First-principles data

formula & space group & method & VB1–VB2 splitting in the spin channel of the VBM [eV] \\
\hline
Cs4 F10 Ni3 & #64 & r²SCAN+U & 0.01 \\